DFT results

Task: estimate the r²SCAN result for Cl_O in amorphous In-Zn oxide (In:Zn = 5:1) (charge +1, as a chloride ion, with Cl bonded to Zn at 2.34 Å, In at 2.60 Å, In at 2.62 Å, In at 2.83 Å, In at 2.93 Å) (remark: a learned potential made the glass).
Answer: maximum harmonic wavenumber ν̃_max of the defect atoms, host held fixed 300 1/cm and net Bader charge of that chlorine atom -0.66 e